Simulation summary

Ti₂LaKO₆ (Amm2, No. 38), +2% (001) biaxial strain, out-of-plane dimension fixed by PET-MAD-S 1.6 (machine-learned potential) → ΔE vs. the undeformed cell 11.37 meV/atom, average in-plane normal stress (+ tensile, − compressive) 7.062 GPa
Zr2TiSSe5 (Cm), +2% uniaxial strain along [010] by r²SCAN+D3(BJ) → ΔE vs. the undeformed cell 3.221 meV/atom, longitudinal stress in uniaxial tension (+) or compression (−) 2.209 GPa